Computed values

* amorphous phase of InGaZnO$_{4}$ (270 K/ps quench), O atom (of a hydroxyl; neighbours Ga at 1.85 Å (which has 4 O), Ga at 1.99 Å (5 O); H at 0.982 Å; 0.98 Å from the defect) at interstitial H (charge +1; as a hydroxyl; nearest metals Ga at 2.3 Å, Zn at 2.5 Å, Zn at 2.6 Å, Ga at 2.6 Å and Zn at 2.8 Å): r2SCAN ΔSCF (remark: a learned potential made the glass; includes a lasting rearrangement of the glass; without the cell's charged background, about 0.2 eV higher per unit of positive charge) O 1s BE shift vs. mean O BE of the defect-free film 1.65 eV